Computed values

| crystal | symmetry | functional | PDOS(EF) of strontium 4d orbitals per eV per atom of Sr | PDOS(EF) of iridium 5d orbitals per eV per atom of Ir | PDOS(EF) of palladium 4d orbitals per eV per atom of Pd | PDOS(EF) of gallium 4s orbitals per eV per atom of Ga | PDOS(EF) of gallium 4p orbitals per eV per atom of Ga |
|---|---|---|---|---|---|---|---|
| tetragonal Ga2PdIrSr | P4/nmm | r²SCAN | 0.35 | 0.31 | 0.21 | 0.062 | 0.45 |